Computed values

hydroxylated (101) face of α-cristobalite SiO2 with 4.9 OH nm⁻² present as single silanols, band of the rock of CH3 bonded to O (4 modes per cell) at the reacting site after the step O-Hf(OMe)3* + H2S → O-Hf(OMe)2(SH)* + MeOH (earlier: Hf(OMe)4 monomer binds at O-H and loses OMe as MeOH), in-plane cell area of 1.6 nm² | rev-vdW-DF2 (remark: not checked against measurements; the product may have lower forms) | absolute IR intensity A per cell (E-field perpendicular to the surface) 3.4 km/mol